Computed values

Q: What does SCAN give for ordered Ga0.75Al0.25P0.5Sb0.5 (P3m1) (+1% uniaxial deformation along [11-20])?
A: The density of electronic states g(E) within roughly 0.2 eV on either side of the Fermi level is 0.031 states/eV per atom.

Q: What does HSE06 give for BaHgAsH (P4/nmm) (biaxially strained by -1.5% in the (001) plane, cell otherwise fixed) (remark: doubtful: it relaxed to a cell whose proportions differ from the given one's by over 8%)?
A: The strain energy is 3.619 meV/atom and the avg. in-plane stress (+ = tension) is -1.778 GPa.

Task: estimate the r2SCAN result for Ti3RuAg4 (P4/mmm) (in the unit cell of Ti3RuPd4) (remark: doubtful).
Answer: electron spin polarization in an energy window around E_F 5.12 %

Task: estimate the HSE06 result for Ca4AsSbO (I4mm) (+0.8% biaxial strain in the (100) plane) (remark: without LO-TO splitting).
Answer: highest phonon wavenumber at q = 0 (without LO–TO splitting) 376 cm^-1